[SevenNet-0 (machine-learned potential)] ordered Sn0.25Si0.25Ge0.5 (Pm): volume per atom = 25.5 Å^3/atom
[PBE] ordered Hf0.5Zr0.5N (C2/m), -3.6% [010] uniaxial strain: volume per atom = 11.7 Å^3/atom
[PBEsol] Pb2TiSnO6 (I4/m), under 8 GPa pressure: a-axis lattice constant = 5.532 Å, cell length c = 7.983 Å, D_calc = 9.202 g/cm^3, average nearest-neighbor distance ⟨d_NN⟩ = 2.075 Å, average distance from the Ti site to its 6 nearest neighbors = 1.938 Å
[HSE06@PBE] sphalerite-type cadmium(II) selenide: calculated E_gap = 1.37 eV [experiment: band gap = 1.7 eV (zincblende, 300 K)]
[r2SCAN] rock-salt indium(II) telluride, under 1 GPa pressure: DOS within ~0.2 eV of E_F = 0.466 states/eV per atom, Fermi velocity averaged over the Fermi surface = 9.743 10⁵ m/s
[AM05] ordered WS1.25Se0.75 (P3m1), (0001) in-plane biaxial strain of -3%: CBM effective mass = 0.50 m_e
[PBE+D3(BJ)] ordered ZnSe0.8Te0.2 (I-4m2), (100) in-plane biaxial strain of -1%: volume per atom = 23.7 Å^3/atom
[PBE] Fe8CN (Fm-3m): a-axis lattice constant = 7.559 Å, D_calc = 7.270 g/cm^3, average nearest-neighbor distance ⟨d_NN⟩ = 2.045 Å
[r2SCAN] Pt5CoAl6 (Cmmm) (remark: doubtful: it relaxed to a cell whose proportions differ from the given one's by over 8%): volume per atom = 14.0 Å^3/atom
[MACE-MPA-0 (machine-learned potential)] TiCoPtCu (Pmmm): polycrystalline shear modulus in the Voigt-Reuss-Hill approximation = 93.24 GPa, E_VRH = 242.3 GPa, Voigt-Reuss-Hill Poisson ratio ν_VRH = 0.299, longitudinal sound velocity v_l (polycrystalline) = 5.339 km s⁻¹, shear sound speed (polycrystalline) = 2.856 km s⁻¹, θ_D from elastic constants = 401.1 K
[LDA] CuSnO2 (P4mm) (remark: doubtful: it relaxed to a cell whose proportions differ from the given one's by over 8%): bulk modulus B_0 = 60 GPa
[GFN1-xTB (tight binding)] ordered W0.5Mo0.5Se2, atomically thin sheet, under an in-plane biaxial strain of -1.6%: CBM effective mass = 0.74 m_e
[MS2] Zr3GeO8 (C2/m), on the lattice of Sn3GeO8: CBM effective mass = 0.64 m_e
[vdW-DF-cx] hcp nickel (P63/mmc), AFM stacking of FM (11-20) layers (remark: doubtful): DOS within ~0.4 eV of E_F = 2.297 states/eV per atom
[PBEsol] CaMgAsCl (Pmm2): bulk modulus B_0 = 42 GPa
[PBE] LaPd3Se4 (Pm-3n), +1.5% (110) biaxial strain, out-of-plane dimension fixed: E(ε) − E(0) = 5.538 meV/atom, average in-plane stress (tensile positive) = 2.588 GPa